First-principles data

Task: estimate the DFT-HSE06 result for Li_Ga–Mn_Ga in hexagonal gallium mononitride (remark: shallow levels aren't counted).
Answer: highest stable charge 1 e and lowest stable charge -3 e